We ran PET-OMat-S (machine-learned potential) on hexagonal CoRuTa (P6<sub>3</sub>/mmc) (at p = 6 GPa) and found that its lowest optical phonon frequency at Γ (imaginary shown as negative) is 88.77 cm-1.